revPBE gives cubic tungsten trioxide a formation energy from the elements of -2.09 eV/atom. When WO3 (Pm-3m) is measured, the formation enthalpy is -843 kJ/mol (ReO3 type).
PET-OMat-S (machine-learned potential) gives Mn2CoNiSi2 (P-3m1) (2 + 2 superlattice) a Hill shear modulus of 79.11 GPa and an E_Hill of 206.2 GPa.
PET-MAD-S 1.6 (machine-learned potential) gives FLaTe (P63mc) a Hill shear modulus of 20.15 GPa, an E_Hill of 53.41 GPa, a single-crystal elastic constant C11 of 94.25 GPa, a single-crystal elastic constant C12 of 38.11 GPa, a single-crystal elastic constant C13 of 23.20 GPa and a single-crystal elastic constant C33 of 101.0 GPa.
optB88-vdW gives AsIn4N2Sb (Pmm2) (periodic 1/1 multilayer) an average DOS within approximately ±0.4 eV of the Fermi level of 0.292 states/eV per atom.